Calculated properties

RbTlCdBr<sub>6</sub> (space group P312) / r2SCAN+rVV10 / electron effective mass m<sub>n</sub>* (density of states): 0.75 m0 / conduction band effective density of states N<sub>c</sub> at 300 K: 1.6e+19 cm⁻³ / CB1–CB2 separation: 2.32 eV / hole effective mass m<sub>p</sub>*: 5.5 m0 / valence-band density-of-states effective mass: 16 m0 / valence-band effective DOS at 300 K: 1.6e+21 cm⁻³
Sc<sub>2</sub>Fe<sub>5</sub>GeB<sub>2</sub> (space group P4/mbm) / DFT (r2SCAN) / g(E<sub>F</sub>): 0.47 per eV per atom
Mg<sub>4</sub>Ir<sub>2</sub>GeSi (space group P-6m2) / DFT (r2SCAN) / bulk modulus: 114 GPa
Ba<sub>2</sub>Pd<sub>4</sub>GaAs<sub>3</sub> (space group P-4m2) / DFT (r2SCAN) / number of electrons in occupied 4p states per Ga atom: 2.0 / number of electrons in occupied 4s states per As atom: 1.7 / E<sub>F</sub>-referenced center of mass of the occupied As 4s partial DOS: -11.09 eV / number of electrons in occupied 4p states per As atom: 3.9 / E<sub>F</sub>-referenced center of mass of the occupied As 4p partial DOS: -3.26 eV
MgScInS<sub>4</sub> (space group Imma) / GW (G₀W₀@r2SCAN) / calculated smallest valence-to-conduction band separation at the same k-point: 2.27 eV / Z factor at the valence band edge: 0.76 / Z(CBM): 0.78 / calculated electronic band gap E<sub>g</sub> with SOC included: 2.25 eV / calculated E<sub>g</sub>^dir (with SOC): 2.25 eV
C<sub>4</sub>H<sub>4</sub>CdN<sub>10</sub> (space group Pbcn) / r2SCAN+rVV10 / hole mass along the a-axis: 2.8 m0 / effective hole mass along the crystallographic c axis: 3.7 m0 / hole effective mass along b: 24 m0
Er<sub>4</sub>NiGa<sub>12</sub> (space group Im-3m) / DFT (r2SCAN) / average Bader volume of Er: 15.7 Å^3 / average Bader volume of Ni: 14.9 Å^3 / average Bader volume of Ga: 18.7 Å^3
K2TlNpSe4 (space group P2/m) / r2SCAN+rVV10 / absolute local spin moment on Np including SOC: 3.25 Bohr magnetons
C<sub>20</sub>H<sub>26</sub>Cl<sub>4</sub>F<sub>2</sub>N<sub>8</sub>P<sub>4</sub> (space group P-1) / r2SCAN+rVV10 / average QTAIM charge of C: 0.18 e / average QTAIM charge of H: 0.05 e / average QTAIM charge of P: 3.50 e / average QTAIM charge of N: -1.87 e / average QTAIM charge of Cl: -0.63 e / average QTAIM charge of F: -0.70 e
Sc<sub>2</sub>MgAu<sub>3</sub> (space group P-3m1) / DFT (r2SCAN) / ε<sub>1</sub> at 633 nm: -5.7 / imaginary dielectric function ε<sub>2</sub>(633 nm): 6.5
C<sub>3</sub>H<sub>14</sub>F<sub>5</sub>N (space group P-1) / r2SCAN with spin–orbit coupling / magnitude of the valence-band spin splitting: 0.00 meV / valence-band spin-splitting strength α<sub>v</sub>: 0.00 eV Å / SOC-induced conduction-band spin splitting: 0.00 meV / conduction-band spin-splitting constant α: 0.00 eV Å
Ir<sub>6</sub>InB<sub>5</sub> (space group C2/m) / DFT (r2SCAN) / unscreened free-electron (Drude) plasma energy: 3.20 eV / smallest eigenvalue of the unscreened plasma frequency tensor: 3.09 eV / energy of the lowest-lying plasmon: 23.78 eV / opaque-surface solar absorptance α<sub>sol</sub>: 47 % / T<sub>vis</sub> of a 10 nm film: 23 % / bandwidth of hyperbolic dispersion: 0.00 eV